Calculated properties

Task: estimate the TASK result for In interstitial near the amorphous HfO2/amorphous In3GaZn2O8 interface (2.3 Å into the amorphous In3GaZn2O8 from interface 1, bonded to 5 O at charge +3, bonded to 1 In + 4 O at charge +1) (remark: one site in one model; shallow levels aren't counted; includes a wider rearrangement of the stack).
Answer: stable charge with the Fermi level at the VBM of amorphous In3GaZn2O8 3 e and stable charge with the Fermi level at the CBM of amorphous In3GaZn2O8 1 e

Task: estimate the HISS result for N on O's site with added H near the interface of amorphous Al2O3 on amorphous In3GaZn2O8 (0.1 Å into the amorphous In3GaZn2O8 from interface 1) (remark: one site in one model; shallow levels aren't counted; the passivant doesn't stay bonded at the defect; includes a wider rearrangement of the stack; a more oxidized form may be more stable; its depth differs with its charge).
Answer: stable charge with the Fermi level at the VBM of amorphous In3GaZn2O8 6 e and stable charge with the Fermi level at the CBM of amorphous In3GaZn2O8 0.00 e